Calculated properties

Within PBEsol, Mg3Ni18Pt2B6 [Fmm2] (middle pair) is found to have a minimum distance between the two platinum atoms of 3.658 Å.